formula	case	theory	remark	result
substitutional Zn on the Ru site in amorphous Ru50Zr50	averaged over sites	PBEsol on r2SCAN geometries	not checked against measurements; a learned potential made the glass; some hops differ from the host atom's; sites were chosen for an easy hop of the host's atom	solute–vacancy binding energy for an adjacent Ru vacancy (positive = attraction) -0.13 eV
substitutional Si on the Ru site in amorphous Ru50Zr50	averaged over sites	r2SCAN	not checked against measurements; a learned potential made the glass; sites were chosen for an easy hop of the host's atom	solute–vacancy binding energy for an adjacent Ru vacancy (positive = attraction) -0.04 eV; vacancy-mediated migration barrier into an adjacent Ru vacancy 1.49 eV
substitutional V on the Ru site in amorphous Ru70Ta30	averaged over sites	r2SCAN	not checked against measurements; a learned potential made the glass; sites were chosen for an easy hop of the host's atom	solute–vacancy binding energy for an adjacent Ru vacancy (positive = attraction) 0.10 eV; vacancy-mediated migration barrier into an adjacent Ru vacancy 0.28 eV
substitutional Ga on the Ru site in amorphous Ru72B28	averaged over sites	RPBE on r2SCAN geometries	not checked against measurements; a learned potential made the glass; some hops differ from the host atom's; sites were chosen for an easy hop of the host's atom	solute–vacancy binding energy for an adjacent Ru vacancy (positive = attraction) 0.24 eV
substitutional Nb on the Ru site in amorphous Ru46W28N26	averaged over sites	r2SCAN	not checked against measurements; a learned potential made the glass; only 1 site gave a value; sites were chosen for an easy hop of the host's atom	solute–vacancy binding energy for an adjacent Ru vacancy (positive = attraction) 0.29 eV; excess activation energy of vacancy-mediated hopping over Ru's own (hop barrier difference less vacancy binding) -1.19 eV